With r2SCAN, we obtain for the (110) facet of cubic SrCaSn intermetallic (space group F-43m) (16.3 Å thick layer) a CBM depth below vacuum of 2.7 eV. Calculations on the (010) surface of MgHgSe2 (space group Cm) (4.3 Å film) with HSE03 yield a CBM depth below vacuum of 3.7 eV. With r2SCAN+rVV10, we obtain for the (100) facet of orthorhombic manganese zinc nitride (MnZn2N3) (space group Cmc21) (9.4 Å thick layer) (remark: not the ground state) a CBM depth below vacuum of 4.3 eV. Calculations on the (010) facet of monoclinic barium calcium indium antimonide (Ba2CaIn2Sb4) (space group C2/m) (5.1 Å thick layer) with HSEsol+SOC (remark: doubtful: this k-mesh is coarse for a metal) yield a CBM depth below vacuum of 3.3 eV. With HISS, we obtain for the (100) facet of orthorhombic europium iodide (EuI2) (space group Pnma) (12.1 Å thick layer) a CBM depth below vacuum of 2.4 eV. Calculations on the (110) surface of BNbO4 (space group F-43m) (8.1 Å film) with HISS+SOC yield a CBM depth below vacuum of 5.0 eV. Calculations on the (110) facet of tetragonal ordered Ba0.5Sr0.5Te (space group P4/mmm) (6.8 Å thick layer) with rev-vdW-DF2 yield a CBM depth below vacuum of 2.7 eV. With PBEsol, we obtain for the (10-11) surface of MgZn2N2 (space group P-3m1) (7.7 Å film) a CBM depth below vacuum of 3.6 eV. With PBEsol+D3(BJ), we obtain for the (100) facet of tetragonal ordered ZnS0.8Se0.2 (space group I-4m2) (3.8 Å thick layer) a CBM depth below vacuum of 2.9 eV. With HSE06, we obtain for the (010) facet of monoclinic lead tin sulfide (Pb4SnS5) (space group C2/m) (4.1 Å thick layer) a CBM depth below vacuum of 2.9 eV. Calculations on the (100) surface of RbZnInAs2 (space group C2/m) (13.5 Å film) with r2SCAN yield a CBM depth below vacuum of 3.2 eV. Calculations on the (010) facet of orthorhombic Sr2GeO4 (space group Fddd) (7.8 Å thick layer) with HISS yield a CBM depth below vacuum of 2.3 eV. With mBEEF, we obtain for the (010) surface of Ta2SnO6 (space group C2/m) (7.7 Å film) a CBM depth below vacuum of 3.1 eV. With HSE06+D3, we obtain for a freestanding sheet of rhombohedral CaS2O6 (space group R3) (2-layer stack) a CBM depth below vacuum of 1.9 eV. Calculations on the (100) surface of MgCdZn2O4 (space group I-4m2) (4.4 Å film) with PBEsol yield a CBM depth below vacuum of 4.0 eV. Calculations on the (100) facet of monoclinic potassium gold chloride (KAuCl2) (space group C2/m) (12.2 Å thick layer) with GAM yield a CBM depth below vacuum of 2.9 eV. With r2SCAN, we obtain for the (110) facet of chalcopyrite AgInSe2 (8.6 Å thick layer) a CBM depth below vacuum of 4.5 eV. With r2SCAN+rVV10, we obtain for the (10-10) facet of rhombohedral zinc lead fluoride (ZnPbF6) (space group R-3) (7.6 Å thick layer) a CBM depth below vacuum of 7.6 eV. Calculations on the (100) facet of tetragonal ordered In0.8Al0.2P (space group I-4m2) (4.1 Å thick layer) with MGGAC yield a CBM depth below vacuum of 3.6 eV. With PBEsol, we obtain for the (11-20) surface of CdIn4P4Se (space group R3m) (8.4 Å film) a CBM depth below vacuum of 4.1 eV. Calculations on the (11-20) facet of trigonal cesium zinc indium chloride (CsZnInCl6) (space group P312) (9.7 Å thick layer) with HSE06 yield a CBM depth below vacuum of 3.3 eV. With HSE06+D3(BJ), we obtain for a freestanding sheet of monoclinic ordered PtS1.25Te0.75 (space group Pm) (1-layer) (remark: doubtful) a CBM depth below vacuum of 4.2 eV. Calculations on the (110) facet of monoclinic lithium calcium iodide (Li2CaI4) (space group C2/m) (4.3 Å thick layer) with LAK yield a CBM depth below vacuum of 2.6 eV. Calculations on the (11-20) facet of hexagonal BaZnSn intermetallic (space group P63/mmc) (9.3 Å thick layer) with r2SCAN yield a CBM depth below vacuum of 2.9 eV.